Calculated properties

At the PBEsol level, Li2In2Te3S (space group C2) shows a mean first-shell distance at the Li site of 2.399 Å.